First-principles data

With DFT-r2SCAN, we obtain for an O atom (bonded to 3 In; 2.97 Å from the defect) at an O vacancy holding one H (charge -1; as H on metal; the missing O was bonded to 2 In and 1 Ga; nearest metals Ga at 1.5 Å, In at 2.0 Å, In at 2.6 Å, In at 3.2 Å and Ga at 3.2 Å) in amorphous InGaO_x (In/Ga = 2/1) (remark: such values missed their lab check; a learned potential made the glass; it may ionize in a larger cell; metals trap two of the electrons, and in HSE06 such forms are almost never as stable as charge +1) a C_Q (e²qQ/h) of ¹⁷O of 4.64 MHz and an EFG asymmetry parameter η of 0.05.
Calculations on interstitial Ta in cubic lanthanum oxide (space group Ia$\bar{3}$, No. 206) with DFT-r2SCAN yield a closest tantalum–oxygen distance, charge state -1 of 2.37 Å.
With DFT-r2SCAN, we obtain for a Ti atom (bonded to 6 N at 1.72 to 2.54 Å; bonded to the added N; 0.4 Å outside the electrode's outer plane against the amorphous SiO2) at N on O's site (2.1 Å into the amorphous SiO2 from the electrode's outer plane) in a stack of amorphous HfO2 and amorphous SiO2 between TiN(001) electrodes with 1.7 more O per nm² (remark: one small model of the interface; the stack has a lower, rebuilt form) a net atomic charge of Ti from Bader analysis of the ground state of 1.98 e.
With RPBE//r2SCAN+rVV10, we obtain for the reaction SiH2(NEt2)2 → SiH2(NEt2)* + NEt2* (dissociative adsorption) on unpassivated monoclinic HfO$_2$($\bar{1}$11) surface (1.31 nm² cell) (remark: r2SCAN+rVV10 missed its lab check on barriers; a higher saddle may lie on the way) a surface reaction barrier from the adsorbed reactant, E$_{act}$ of -0.13 eV, a transition-state energy relative to the separated reactants of 0.97 eV, a reverse activation barrier E$_a$(rev) of 0.08 eV and an overall barrier height, largest energy difference between any state and a later, higher one of 1.11 eV.
With r2SCAN+rVV10, we obtain for the short-circuited TiN(111)/Pca2_1-Hf$_{0.5}$Zr$_{0.5}$O$_2$(001)/TiN(111) heterostructure with each electrode terminated by its N plane (8 cation planes thick, ordered alloy, rock-salt TiN strained to fit the film, abrupt single-domain model, polarization counted from cubic fluorite, with 1/2 O added and 1/2 H added for each outermost cation at its top interface, polarized toward the top interface) (remark: not checked against measurements) a bulk value of the average out-of-plane cation–anion polar shift of 0.29 Å.
With HSE06 on r2SCAN+rVV10 geometries, we obtain for polar orthorhombic (Pca21) HfO2 with La on 12.5% of the cation sites and compensating vacancies on 3.12% of the O sites ((111) film at 0% biaxial strain, one quasi-random Hf28La4O62 cell, lowest unconstrained path found for polarization reversal in 32 formula units) a calculated VBM–CBM gap (at the transition state) of 5.30 eV.
With r2SCAN+rVV10, we obtain for the removal of one surface atom as Co(g) on Co(0001) slab, initially bare, with Cl surface coverage of 6.3 atoms per square nanometre (0.63 nm² cell) (remark: not checked against measurements; an upper bound) a removal energy at the easiest site found, with any ligands taken from the surface of 5.87 eV.
With r2SCAN+rVV10, we obtain for one Br atom on free-standing graphene with a divacancy whose 4 rim atoms each carry one H (remark: barely checked against measurements) an energy required to remove the atom from its most stable site to the free-atom state of 1.01 eV, a deepest-site binding energy relative to ½ Br$_2$ (negative if favourable) of 0.15 eV and a ΔE vs a pristine-sheet adatom (deepest site) of -0.26 eV.